First-principles data

Sc₄BiAsTe₂ [No. 10]
functional: r2SCAN
elastic constant (C11): 121 GPa
elastic constant (C12): 36.4 GPa
elastic constant (C13): 48.0 GPa
elastic constant (C22): 126 GPa
elastic constant (C23): 49.7 GPa
elastic constant (C33): 116 GPa

YPd₈Ag₂ [No. 12]
functional: r2SCAN
unscreened plasma energy of free electrons: 3.75 eV
least unscreened plasma energy over polarisations: 3.26 eV
lowest plasmon: 8.26 eV
plasmonic quality −ε1/ε2 at 633 nm: 0.19
sunlight absorbed by an opaque piece: 39 %
daylight through a 10 nm film: 22 %

MoCoP₂ [No. 194]
functional: r2SCAN
bulk modulus: 220 GPa

WMoB₂ [No. 109]
functional: r2SCAN
resistivity times mean free path along worst axis: 14.4 ×10⁻¹⁶ Ω m²

YBi₂MnO₆ [No. 1]
functional: r²SCAN+U
volume: 14.5 Å³ per atom

Ca₃Al₂(SO₄)(OH)₂F₈·2H₂O [No. 15]
functional: r2SCAN
field gradient Vzz (Al): 1.05 ×10²¹ V/m²
field gradient's asymmetry (Al): 0.90
quadrupole coupling size (Al): 3.71 MHz
highest NQR line (Al): 0.998 MHz
field gradient Vzz (S): -0.96 ×10²¹ V/m²
field gradient's asymmetry (S): 0.70

Zr₂GeSi [No. 11]
functional: r2SCAN
states at the Fermi level: 0.20 per eV per atom

Cs₂CuAuI₆ [No. 139]
functional: r²SCAN+rVV10
distance to the next valence band: 0.17 eV

Fr₂ScInF₆ [No. 225]
functional: r²SCAN + spin-orbit coupling
valence spin splitting: 0.00 meV
valence spin splitting coefficient α: 0.00 eV Å
conduction spin splitting: 0.00 meV
conduction spin splitting coefficient α: 0.00 eV Å

CsLaMgSe3 [Cmcm]
functional: r²SCAN + spin-orbit coupling
r2SCAN gap with the coupling: 2.84 eV

NaPt(SO4)2 [C2/m]
functional: r2SCAN
Neel temperature: 8.9 K
mean field temperature: 26 K
Curie Weiss temperature: -39 K
magnon bandwidth: 17 meV
fastest magnon speed: 11 km/s
slowest magnon speed: 0.38 km/s

MgNiCu₄Zn₂ [No. 123]
functional: r2SCAN
reflectance (450 nm): 56 %
reflectance (550 nm): 67 %
reflectance (633 nm): 70 %
reflectance (650 nm): 70 %

ScZrGe [No. 129]
functional: r2SCAN
states at the Fermi level: 0.58 per eV per atom

SrCrTi(PO₄)₃ [No. 161]
functional: r²SCAN+U
mean Bader charge (Sr): 1.73 e
mean Bader charge (Cr): 2.03 e
mean Bader charge (Ti): 2.51 e
mean Bader charge (P): 3.90 e
mean Bader charge (O): -1.50 e

Ag3PbF7 [Cm]
functional: r2SCAN
field gradient Vzz (Pb): 1.58 ×10²¹ V/m²
field gradient's asymmetry (Pb): 0.62

Ag₂IF·H₂O [No. 4]
functional: r²SCAN+rVV10
gap slope with pressure: -57.5 meV/GPa
calculated gap slope with log volume: 1.91 eV
calculated least direct gap slope with log volume: 1.91 eV
hydrostatic bulk modulus: 33.3 GPa

Gd2NpN4 [Pbam]
functional: r²SCAN shifted to the HSE06 gap
refractive index at 589 nm (along a): 2.91
refractive index at 589 nm (along b): 2.95
refractive index at 589 nm (along c): 2.93

Sc5Ir4Sn [P4/mmm], 119Sn Mössbauer spectrum
functional: r2SCAN
isomer shift against CaSnO3 or SnO2 (Sn): 2.03 mm/s
quadrupole splitting (Sn): 1.37 mm/s
field gradient Vzz (Sn): -16.5 ×10²¹ V/m²
field gradient's asymmetry (Sn): 0.00

Hf₆N [No. 162]
functional: r2SCAN
remark: metallic, and in good metals electrons carry most of the heat
electronic thermal conductivity by Wiedemann Franz at 300 K: 8.7 W/(m K)
bulk over shear modulus: 1.69
longitudinal sound speed: 4.26 km/s
transverse sound speed: 2.45 km/s
mean sound speed: 2.72 km/s
Debye temperature: 300 K
minimum lattice thermal conductivity: 0.70 W/(m K)

CeB2C2 [P4/mbm]
functional: r2SCAN
resistivity times mean free path along worst axis: 26.7 ×10⁻¹⁶ Ω m²

NdOs₂ Laves phase
functional: r2SCAN
remark: 4f levels left out
calculated band gap with spin-orbit coupling: 0.00 eV

CCl₃F [No. 61]
functional: r²SCAN+rVV10 shifted to the HSE06 gap
refractive index at long wavelengths: 1.64
electronic permittivity: 2.69
refractive index at 589 nm: 1.66
birefringence at long wavelengths: 0.076
birefringence at 589 nm: 0.081
Abbe number: 55

K₃La₂BiS₆ [No. 12]
functional: r²SCAN+rVV10
volume: 28.0 Å³ per atom

TaNi₉Al₂ [No. 123]
functional: r2SCAN
permittivity at 633 nm (ε1): -10
permittivity at 633 nm (ε2): 29

Zn₄TeSe₃ [No. 215]
functional: r²SCAN+rVV10
distance to the next valence band: 0.00 eV

Ac₂Ag₂In [No. 65]
functional: r2SCAN
states at Fermi level with spin-orbit coupling: 0.60 per eV per atom

ScMg₂In [No. 38]
functional: r2SCAN
states at the Fermi level: 0.50 per eV per atom

NaAg₂PSe₄ [No. 121]
functional: r²SCAN+rVV10
hole mass (in the ab plane): 0.55 m_e
hole mass (along c): 0.54 m_e

SrMgCu₂Ge₂ [No. 164]
functional: r2SCAN
unscreened plasma energy of free electrons: 4.72 eV
least unscreened plasma energy over polarisations: 4.05 eV
lowest plasmon: 1.90 eV
width of clear window above plasmon: 0.00 eV
sunlight absorbed by an opaque piece: 48 %
daylight through a 10 nm film: 46 %

NiCuZn₅ [No. 123]
functional: r2SCAN
resistivity times mean free path along worst axis: 8.62 ×10⁻¹⁶ Ω m²

PdAsS [No. 198]
functional: r2SCAN
unscreened plasma energy of free electrons: 2.93 eV
lowest plasmon: 20.26 eV
sunlight absorbed by an opaque piece: 50 %
daylight through a 10 nm film: 38 %
mean interband ε2 from 800 to 2500 nm: 26

Nb₅Ru₆Zn [No. 65]
functional: r2SCAN
interband ε2 (0.5 eV): 68
interband ε2 (0.75 eV): 48
interband ε2 (1 eV): 40
interband ε2 (1.25 eV): 33
interband ε2 (1.5 eV): 30
interband ε2 (2 eV): 31